Calculated properties

Formula, Symmetry, expt., Method, Result
cadmium manganese telluride Cd3MnTe4, #25, -, r²SCAN+rVV10, density 5.57 g/cm^3; formation energy ΔEcp relative to the most competing phases 9 meV/atom; cohesive energy 2.70 eV per atom
Cu2CdO4, I41/amd, -, r²SCAN+U, density 5.90 g/cm^3; formation energy ΔEcp relative to the most competing phases 71 meV/atom
rubidium samarium fluoride RbSm3F10, #225, -, r2SCAN meta-GGA, density 5.77 g/cm^3; formation energy ΔEcp relative to the most competing phases -1 meV/atom
ilmenite cadmium metastannate, -, "CdSnO3 (perovskite type, Pnma): density = 7.615 g/cm³ (X-ray cell volume)", r²SCAN+U, density 7.13 g/cm^3; formation energy ΔEcp relative to the most competing phases 1 meV/atom
GST-415, #71, -, r²SCAN+rVV10, density 6.46 g/cm^3; formation energy ΔEcp relative to the most competing phases 96 meV/atom; cohesive energy 3.14 eV per atom; total density of states (TDOS) at EF 0.41 per eV per atom
Al2Sn4O10(O2), #2, -, r²SCAN+rVV10, density 4.70 g/cm^3; formation energy ΔEcp relative to the most competing phases 344 meV/atom; cohesive energy 4.98 eV per atom
lanthanum indium telluride La2InTe, #63, -, r2SCAN meta-GGA, density 6.38 g/cm^3; formation energy ΔEcp relative to the most competing phases 7 meV/atom; cohesive energy 4.39 eV per atom; total density of states (TDOS) at EF 0.61 per eV per atom
intermetallic Sr2Pd2Sn, #43, -, r2SCAN meta-GGA, density 6.49 g/cm^3; formation energy ΔEcp relative to the most competing phases -22 meV/atom; cohesive energy 3.80 eV per atom; total density of states (TDOS) at EF 0.09 per eV per atom
magnesium cadmium nitride Mg2CdN2, #139, -, r2SCAN meta-GGA, density 4.87 g/cm^3; formation energy ΔEcp relative to the most competing phases 203 meV/atom; cohesive energy 3.23 eV per atom
strontium calcium germanide SrCaGe, #62, -, r2SCAN meta-GGA, density 3.64 g/cm^3; formation energy ΔEcp relative to the most competing phases -32 meV/atom; cohesive energy 3.32 eV per atom
palladium aluminum selenide Pd5AlSe2, #139, -, r2SCAN meta-GGA, density 8.19 g/cm^3; formation energy ΔEcp relative to the most competing phases 23 meV/atom; cohesive energy 4.14 eV per atom; total density of states (TDOS) at EF 0.46 per eV per atom
intermetallic BaPtAuSn2, #129, -, r2SCAN meta-GGA, density 10.13 g/cm^3; formation energy ΔEcp relative to the most competing phases -22 meV/atom; cohesive energy 4.28 eV per atom; total density of states (TDOS) at EF 0.46 per eV per atom
Ba2SrIr, Immm, -, r²SCAN+rVV10, density 5.09 g/cm^3; formation energy ΔEcp relative to the most competing phases 23 meV/atom; cohesive energy 3.67 eV per atom; total density of states (TDOS) at EF 0.67 per eV per atom
Pd3Se2, R32, -, r2SCAN meta-GGA, density 8.38 g/cm^3; formation energy ΔEcp relative to the most competing phases 16 meV/atom; cohesive energy 3.78 eV per atom; total density of states (TDOS) at EF 0.37 per eV per atom
strontium gold arsenide Sr2Au3As, #44, -, r2SCAN meta-GGA, density 9.28 g/cm^3; formation energy ΔEcp relative to the most competing phases 32 meV/atom; cohesive energy 3.67 eV per atom; total density of states (TDOS) at EF 0.20 per eV per atom
Ca4Ta2O9, P-3c1, -, r2SCAN meta-GGA, density 5.49 g/cm^3; formation energy ΔEcp relative to the most competing phases 16 meV/atom; cohesive energy 6.63 eV per atom
zinc beryllium oxide ZnBeO2, #33, -, r2SCAN meta-GGA, density 4.89 g/cm^3; formation energy ΔEcp relative to the most competing phases 27 meV/atom; cohesive energy 4.99 eV per atom
NaGe2N3, #36, -, r²SCAN+rVV10, density 4.81 g/cm^3; formation energy ΔEcp relative to the most competing phases -126 meV/atom; cohesive energy 4.34 eV per atom
zinc indium telluride, #10, "ZnIn2Te4 (defect chalcopyrite, I-4): density = 5.83 g/cm³", r²SCAN+rVV10, density 5.83 g/cm^3; formation energy ΔEcp relative to the most competing phases 49 meV/atom; cohesive energy 2.85 eV per atom
intermetallic BaPtGaSn2, #107, -, r2SCAN meta-GGA, density 8.38 g/cm^3; formation energy ΔEcp relative to the most competing phases -8 meV/atom; total density of states (TDOS) at EF 0.30 per eV per atom
titanium silicide Ti2Si3, #69, -, r2SCAN meta-GGA, density 4.08 g/cm^3; formation energy ΔEcp relative to the most competing phases 98 meV/atom; cohesive energy 5.22 eV per atom; total density of states (TDOS) at EF 0.21 per eV per atom
cesium scandium tungsten oxide CsScW2O8, #164, -, r2SCAN meta-GGA, density 4.65 g/cm^3; formation energy ΔEcp relative to the most competing phases 5 meV/atom; cohesive energy 6.32 eV per atom
chromium titanium oxide Cr2TiO5, #63, -, r²SCAN+U, density 4.35 g/cm^3; formation energy ΔEcp relative to the most competing phases 43 meV/atom
SrNb4VO12, P1, -, r²SCAN+U, density 4.91 g/cm^3; formation energy ΔEcp relative to the most competing phases 89 meV/atom